First-principles data

[DFT (r2SCAN)] Zn4CuRh3 (I4/mmm): heat of formation = -0.41 eV atom⁻¹
[DFT (r2SCAN)] pyrochlore-type Zr2Am2O7: heat of formation = -3.54 eV atom⁻¹
[DFT (r2SCAN)] CsBaPaO4 (I4mm): heat of formation = -3.20 eV atom⁻¹
[DFT (r2SCAN)] Bi2RhCoZr2 (Pm): heat of formation = -0.62 eV atom⁻¹
[DFT (r2SCAN)] AuLaSi (P63/mmc): heat of formation = -0.94 eV atom⁻¹
[DFT (r2SCAN)] TaSeO5 (P1): heat of formation = -1.80 eV atom⁻¹
[DFT (r2SCAN)] BaAu6Ge4 (P1): heat of formation = -0.18 eV atom⁻¹
[r2SCAN+U] Ni3CuK4F12 (I4/mmm): heat of formation = -2.60 eV atom⁻¹
[DFT (r2SCAN)] Ga2AgMgSr (Imm2): heat of formation = -0.38 eV atom⁻¹
[DFT (r2SCAN)] RhRuSrSi2 (I-4m2): heat of formation = -0.88 eV atom⁻¹
[DFT (r2SCAN)] PdCuBaF6 (C2): heat of formation = -2.44 eV atom⁻¹
[DFT (r2SCAN)] CrHfAs (P-62m): heat of formation = -0.64 eV atom⁻¹
[DFT (r2SCAN)] PtTa8 (Fmmm): heat of formation = -0.17 eV atom⁻¹
[r2SCAN+U] UCe2LaO8 (Pmmm): heat of formation = -3.74 eV atom⁻¹
[DFT (r2SCAN)] RhYLa2 (Cmcm): heat of formation = -0.43 eV atom⁻¹
[r2SCAN+U] MnBaLiO3 (Cmcm): heat of formation = -2.42 eV atom⁻¹
[DFT (r2SCAN)] AuAg2Ca (Cmcm): heat of formation = -0.39 eV atom⁻¹
[DFT (r2SCAN)] HfZrZnAl (I-4m2): heat of formation = -0.33 eV atom⁻¹
[r2SCAN+rVV10] PaHo2K2Se6 (C2/m): heat of formation = -1.93 eV atom⁻¹
[DFT (r2SCAN)] IrSc3Ge2 (Pnma): heat of formation = -0.92 eV atom⁻¹
[DFT (r2SCAN)] PtNi3Fe4 (Pmma): heat of formation = -0.14 eV atom⁻¹
[DFT (r2SCAN)] Be2UBa2As4 (C2/m): heat of formation = -0.99 eV atom⁻¹
[DFT (r2SCAN)] TmSm3Na4S8 (R-3m): heat of formation = -2.12 eV atom⁻¹
[r2SCAN+U] Mo2YLaO8 (I-4): heat of formation = -2.86 eV atom⁻¹
[r2SCAN+rVV10] C32H26O8 (P-1): heat of formation = -0.23 eV atom⁻¹
[DFT (r2SCAN)] Sn2Zn3Rh2 (P63/mmc): heat of formation = -0.36 eV atom⁻¹
[DFT (r2SCAN)] Ni6Mg2C (P4/mmm): heat of formation = -0.12 eV atom⁻¹
[DFT (r2SCAN)] CoMnTi4 (P4/mmm): heat of formation = -0.13 eV atom⁻¹
[DFT (r2SCAN)] AmLiS2 (R-3m): heat of formation = -1.81 eV atom⁻¹
[DFT (r2SCAN)] ZnAgHf (P-6m2): heat of formation = -0.09 eV atom⁻¹
[DFT (r2SCAN)] Li3InP2O8 (C2/m): heat of formation = -2.43 eV atom⁻¹
[r2SCAN+U+rVV10] VCuTl2Cl6 (P-3m1): heat of formation = -1.20 eV atom⁻¹